Computed values

crystal	case	method	remark	result
interstitial oxygen in amorphous indium gallium oxide (In:Ga = 3:1)	site in which it sits as a peroxide ion with charge 0, one O having In neighbours at 2.11, 2.13 Å and the other In at 2.12 Å plus Ga at 2.14 Å, Fermi level at E_CBM, μ_O = ½E_tot(O₂)	hybrid DFT (HSE06)	a learned potential made the glass; not checked against measurements, and a related check on crystals missed; one site in one model; includes a lasting rearrangement of the glass	E^f (q = -2) -0.51 eV
cyclo[CH(O)CHCH2CH2CHCH] adsorbed on Ir(100)	-	optB88-vdW//rev-vdW-DF2	the same calculation in rev-vdW-DF2 missed its lab check	formation energy referenced to gas-phase H₂O, CH₄ and H₂ 4.32 eV
SiH2I adsorbed on Si-terminated NiSi2(111) precovered with 5.2 CH2CHCH2 per nm²	1.15 nm² cell	optB88-vdW//rev-vdW-DF2	the same calculation in rev-vdW-DF2 missed its lab check on clean surfaces; the surface itself rearranges; the layer has a lower arrangement that the search missed; the search may have missed a lower arrangement of the layer	formation energy referenced to gas-phase SiH₄, HI and H₂ -1.09 eV; coverage-induced change in adsorption energy from the clean surface (positive if weaker) 0.54 eV
atomic H adsorbed on Si-terminated Mo3Si(110) precovered with 8.9 Si per nm²	1.35 nm² cell	RPBE//rev-vdW-DF2	the same calculation in rev-vdW-DF2 missed its lab check on clean surfaces	formation energy w.r.t. H₂ gas -0.34 eV; coverage-induced change in adsorption energy from the clean surface (positive if weaker) -0.40 eV
atomic Si adsorbed on Co/Si-terminated CoSi2(110)	-	optB88-vdW//rev-vdW-DF2	the same calculation in rev-vdW-DF2 missed its lab check	reaction energy of formation from gaseous SiH₄ and gaseous H₂ -0.13 eV
CN(ads) on (Al,Co)-terminated CoAl(110) with Al(CH₃)(ads) already present at 6.6 nm⁻²	periodic surface cell of 0.91 square nanometres	optB88-vdW//rev-vdW-DF2	the same calculation in rev-vdW-DF2 missed its lab check on clean surfaces; the program warned about an electronic state	formation energy referenced to gas-phase CH₄, NH₃ and H₂ 2.29 eV; coverage-induced change in adsorption energy from the clean surface (positive if weaker) 0.70 eV
SiH₃ on MnP-type RhSi(011) (axes b < a < c), Si termination, precovered with 20.2 Rh per nm²	periodic surface cell of 1.58 square nanometres	rev-vdW-DF2	this method missed its lab check on clean surfaces	reaction energy of formation from gaseous SiH₄ and gaseous H₂ -2.59 eV
Hf(HF)NF adsorbed on Hf/N-terminated HfN(100)	-	rev-vdW-DF2	this method missed its lab check; some starts fell apart, so it may be short-lived	formation energy taking Hf(s), HF(g), NH₃(g) and H₂(g) as the reference states -3.09 eV
an O vacancy near the interface of orthorhombic HfO2(100) on amorphous SiO2	2.1 Å into the amorphous SiO2 from interface 2, at a site bonded to 2 Si, Fermi level at the VBM of orthorhombic HfO2, against O2 molecules	hybrid DFT (HSE06)	one site in one model; not checked against measurements	defect formation energy E_f for q = +1 4.56 eV; defect formation energy E_f for q = 0 5.13 eV
AlI₂ on Al/Cu-terminated θ-CuAl₂(101)	-	r2SCAN+rVV10//rev-vdW-DF2	the same calculation in rev-vdW-DF2 missed its lab check	formation energy w.r.t. Al(s) + HI(g) + H₂(g) -3.22 eV
O vacancy near the o-Hf₀.₅Zr₀.₅O₂(100)/a-Al₂O₃ interface	2.8 Å into the orthorhombic Hf0.5Zr0.5O2 from interface 2, at a site bonded to 2 Hf + 2 Zr, Fermi level at the VBM of orthorhombic Hf0.5Zr0.5O2, against O2 molecules	HISS	one site in one model; not checked against measurements	defect formation energy E_f for q = +2 -2.54 eV; defect formation energy E_f for q = +1 1.90 eV; defect formation energy E_f for q = 0 6.48 eV; defect formation energy E_f for q = -1 12.41 eV; defect formation energy E_f for q = -2 18.66 eV
self-trapped holes (a peroxide at charge +2) in amorphous Ga-Zn oxide (Ga:Zn = 1:1)	on atoms within a few Å of an O site at the top of the valence band, originally bonded to Ga at 1.85 Å, Zn at 1.92 Å, Zn at 2.04 Å, Fermi level at the conduction band minimum, against the perfect film	HSE06 (relaxed in HSE06)	a learned potential made the glass; not checked against measurements, and a related check on crystals missed; one site in one model	E^f (q = +2) 4.15 eV
interstitial chlorine in amorphous indium gallium oxide (In:Ga = 1:5)	at a site where it rests at charge -1 as a chloride ion, with Cl bonded to Ga at 2.51 Å, Fermi level at the conduction band minimum, against ½Cl2	HSE06 (relaxed in HSE06)	a learned potential made the glass; not checked against measurements; one site in one model	E^f (q = -1) -1.61 eV
CH₃O on the Al/Cu-terminated η2-CuAl(001) surface, with a the longest and b the shortest cell axis	-	RPBE//rev-vdW-DF2	the same calculation in rev-vdW-DF2 missed its lab check	formation energy referenced to gas-phase CH₄, H₂O and H₂ 0.24 eV
Al(N(CH₃)₂)F(ads) on RuAl(110) (Al/Ru-terminated)	-	RPBE//rev-vdW-DF2	the same calculation in rev-vdW-DF2 missed its lab check	formation energy relative to Al(s), CH₄(g), NH₃(g), HF(g) and H₂(g) -0.37 eV
extra O atom at an interstitial site near the amorphous HfO₂/amorphous In₂O₃ interface	0.3 Å into amorphous HfO₂ from interface 2, bonded to 1 Hf + 2 O at charge +2 and to 3 Hf at charge -2, E_F at the VBM of amorphous In₂O₃, relative to O₂ molecules	HISS	one site in one model; not checked against measurements	defect formation energy E_f for q = +2 -1.59 eV; defect formation energy E_f for q = +1 -0.16 eV; defect formation energy E_f for q = 0 0.48 eV
near-interface V_Si for SiO₂ on polar-face 4H-SiC (model 4)	1.3 Å into the 4H-SiC from interface 2, the C face, (000-1), of 4H-SiC against SiO2, at a site bonded to 4 C, Fermi level at the VBM of 4H-SiC, against Si	DFT (r2SCAN)	one site in one model; the defect moves or rebonds away from this site; includes a wider rearrangement of the stack; not converged with the cell's size; not checked against measurements	defect formation energy E_f for q = +1 1.73 eV
an O vacancy near the interface of amorphous Y2O3 on amorphous SiO2	5.6 Å into the amorphous SiO2 from interface 1, at a site bonded to 2 Si, Fermi level at the VBM of amorphous Y2O3, against O2 molecules	DFT (r2SCAN)	one site in one model; not checked against measurements	defect formation energy E_f for q = 0 5.28 eV
adsorbed Al atom on Al-precovered Mo(110), precoverage 14.3 × 10¹⁴ cm⁻²	periodic surface cell of 1.12 square nanometres	rev-vdW-DF2	this method missed its lab check on clean surfaces	formation energy referenced to solid Al -0.01 eV; coverage-induced change in adsorption energy from the clean surface (positive if weaker) 0.52 eV
SiH₃SiH₂ adsorbed at Ru(101̄5) with 2.4 nm⁻² of pre-adsorbed Me-amd	1.69 nm² cell, Me-amd: N,N'-dimethylacetamidinate	optB88-vdW//rev-vdW-DF2	the same calculation in rev-vdW-DF2 missed its lab check on clean surfaces; an adsorbate has partly split; an adsorbed state may be short-lived	reaction energy of formation from gaseous SiH₄ and gaseous H₂ -3.40 eV
H-occupied O vacancy in amorphous In-Ge oxide with In:Ge = 5:1	mean over 7 sites with 4 In around the site, Fermi level at the conduction band minimum, against ½O2 and ½H2	hybrid DFT (HSE06)	a learned potential made the glass; not checked against measurements	E^f (q = +1) 2.78 eV
O_i in low-density a-InGaZnO₄ (ρ = 4.75 g/cm³)	site hosting a peroxide anion at net defect charge 0, cation–O distances 1.92 Å (Zn) and 2.20 Å (In) for one atom, 2.14 and 2.31 Å (both In) for the other, electron chemical potential at the CBM, ½O₂ reference state	hybrid DFT (HSE06)	a learned potential made the glass; not checked against measurements, and a related check on crystals missed; one site in one model; includes a lasting rearrangement of the glass	E^f (q = -2) -0.92 eV
extra O atom at an interstitial site near the amorphous HfO₂/amorphous InGa₃Zn₂O₈ interface	4.1 Å into amorphous HfO₂ from interface 2, bonded to 2 Hf + 1 O at charge 0 and to 5 Hf at charge -2, E_F at the VBM of amorphous InGa₃Zn₂O₈, relative to O₂ molecules	HISS	one site in one model; its depth differs with its charge; not checked against measurements	defect formation energy E_f for q = -1 3.98 eV
extra O atom at an interstitial site near the amorphous Al₂O₃/amorphous SiO₂ interface	2.6 Å into the amorphous Al2O3 from interface 1, bonded to 1 Al + 1 Si at charge +1, bonded to 1 Al + 1 Si at charge -2, Fermi level at the VBM of amorphous Al2O3, against O2 molecules	DFT (r2SCAN)	one site in one model; includes a wider rearrangement of the stack; the defect moves or rebonds away from this site; not converged with the cell's size; an unsure charge correction; its depth differs with its charge; not checked against measurements	defect formation energy E_f for q = -2 1.66 eV